First-principles data

r2SCAN meta-GGA predicts that Ba1 F5 Ga1 (space group P2_12_12_1, no. 19) has a shear modulus of 26 GPa and a Young's modulus of 66 GPa.
r2SCAN meta-GGA gives Ga2 O5 Zn2 (space group R3m, no. 160) a shear modulus of 53 GPa and a Young's modulus of 145 GPa.
r2SCAN+rVV10 gives Al1 Ga1 P2 (space group R3m, no. 160) a shear modulus of 54 GPa and a Young's modulus of 135 GPa.
r2SCAN meta-GGA gives C1 Mn3 Zn1 (space group Pm-3m, no. 221) a shear modulus of 92 GPa and a Young's modulus of 221 GPa.
r2SCAN+rVV10 gives Mg4ZnSe5 (space group P21) a shear modulus of 18 GPa and a Young's modulus of 49 GPa.
r2SCAN meta-GGA gives B4 Tc1 V3 (space group Pmm2, no. 25) a shear modulus of 228 GPa and a Young's modulus of 547 GPa.
r2SCAN+rVV10 gives Hf3 Sc1 Si4 (space group Pmm2, no. 25) a shear modulus of 95 GPa and a Young's modulus of 236 GPa.
r2SCAN+U predicts that Ca3 Ni4 O32 S8 V1 (space group C2/m, no. 12) has a shear modulus of 44 GPa and a Young's modulus of 110 GPa.
r2SCAN meta-GGA gives Sc3 Si1 Te2 (space group C2/m, no. 12) a shear modulus of 45 GPa and a Young's modulus of 110 GPa.
r2SCAN+rVV10 predicts that Ba4Zr3O10 (space group I4/mmm) has a shear modulus of 78 GPa and a Young's modulus of 199 GPa.
r2SCAN meta-GGA gives In3 Nd2 Rh4 (space group Cmce, no. 64) a shear modulus of 41 GPa and a Young's modulus of 109 GPa.
r2SCAN meta-GGA gives IrCuBe2 (space group Fm-3m) a shear modulus of 79 GPa and a Young's modulus of 211 GPa.
r2SCAN+rVV10 predicts that Bi1 Na3 O4 (space group P2/c, no. 13) has a shear modulus of 47 GPa and a Young's modulus of 116 GPa.
r2SCAN meta-GGA gives Hf3 Ni2 Zr2 (space group C2/m, no. 12) a shear modulus of 45 GPa and a Young's modulus of 121 GPa.
r2SCAN meta-GGA gives Cu12 Ga3 Mn1 (space group P4/mmm, no. 123) a shear modulus of 49 GPa and a Young's modulus of 132 GPa.
r2SCAN+rVV10 predicts that Ga1 Ni1 Sn1 (space group F-43m, no. 216) has a shear modulus of 48 GPa and a Young's modulus of 126 GPa.